Calculated properties

tetragonal Al<sub>4</sub>GaAs<sub>5</sub> in I-4; PET-MAD-S 1.6 (machine-learned potential); formation energy: -0.58 eV/atom
TaNbPt in Fmmm; r2SCAN; density: 14.71 g/cm³; mean distance to the nearest neighbour: 2.685 Å; lattice constant a: 5.183 Å; lattice constant b: 8.968 Å; lattice constant c: 9.110 Å; mean distance from the Pt site to its 10 nearest neighbours: 2.716 Å
Pb5CdSe6 in C2/m; r2SCAN; calculated band gap: 1.05 eV
Sn4ZnTe5 in I4; PET-OMAD-S (machine-learned potential); elastic constant C44: 11.32 GPa; Poisson's ratio (Hill average): 0.291; longitudinal speed of sound in a polycrystal: 3.152 km/s; transverse speed of sound in a polycrystal: 1.712 km/s; elastic Debye temperature: 184.3 K
orthorhombic SrCu<sub>2</sub>O<sub>3</sub> in Cmmm; HSE06; density of states within about 0.2 eV of the Fermi level: 0.192 states/eV per atom
PbSbSe2I in C2/m, monoclinic, at p = 6 GPa; TASK; calculated smallest direct gap: 1.700 eV
rhombohedral LiN<sub>3</sub> in R-3m; PBEsol; static dielectric constant: 8.8
InCoI3 in C2/m; PBEsol+DMFT; largest lasting moment of a d shell in the paramagnet: 2.886 μB; largest instantaneous moment of a d shell: 2.909 μB
Co2O in Pnnm, on the lattice of Co2N; PBEsol+DMFT; largest lasting moment of a d shell in the paramagnet: 1.214 μB; largest instantaneous moment of a d shell: 1.802 μB; mass enhancement of the quasiparticles: 3.461
orthorhombic CsMg<sub>3</sub>ZnBiAs<sub>2</sub> in Pmm2; TPSS (remark: doubtful); mean electron effective mass: 0.34 m_e
cubic CoAgAl<sub>2</sub> in Fm-3m; PBEsol; bulk modulus: 148 GPa
orthorhombic Co<sub>5</sub>Al<sub>6</sub> in Immm, +1.6% [100] uniaxial strain, lateral dimensions fixed; PBEsol; density of states within about 0.4 eV of the Fermi level: 0.468 states/eV per atom; energy relative to the unstrained cell: 3.142 meV/atom; uniaxial stress, positive in tension: 5.125 GPa
trigonal Fe<sub>2</sub>Ga<sub>2</sub>O<sub>5</sub> in P-3m1, alternating spin-up and spin-down (11-20) planes; r2SCAN-L; calculated band gap: 0.00 eV
SnGe in C2/m, -1.2% biaxial strain in the (010) plane; revTPSS; volume: 22.1 Å³/atom
monoclinic Ag<sub>8</sub>Al<sub>2</sub>P in C2/m; r2SCAN; density: 8.092 g/cm³; mean distance to the nearest neighbour: 2.620 Å; lattice constant a: 17.27 Å; lattice constant b: 4.341 Å; lattice constant c: 5.357 Å; β of the conventional cell: 104.3 °
tetragonal Cu<sub>2</sub>AgSb in P4/mmm; MS0; volume: 15.5 Å³/atom